DFT results

1. HgMgTe2 (P63mc): PBE K<sub>0</sub> 34 GPa
2. TiWAl<sub>2</sub> (Cmmm): MACE-MPA-0 (machine-learned potential) K<sub>0</sub> 185 GPa
3. In4TeSeS2 (P3m1, trigonal): PET-OMAD-S+D3(BJ) (machine-learned potential) K<sub>0</sub> 35 GPa
4. double perovskite MgBa<sub>2</sub>TeO<sub>6</sub>: PBE K<sub>0</sub> 112 GPa